According to PET-OMat-S+D3(BJ) (machine-learned potential), ordered Hg0.5Cd0.5Se0.25S0.25Te0.5 (#25) (+0.5% (001) biaxial strain) has a strain energy of 0.163 meV/atom and a mean in-plane stress σ$_{∥}$ (positive = tensile) of 0.171 GPa.
At the DFT (PBEsol) level, Mg$_{3}$PdCu$_{8}$ (No. 115) (strained +4.5% in shear between [100] and [001]) (remark: doubtful) shows a strain energy of 5.064 meV/atom.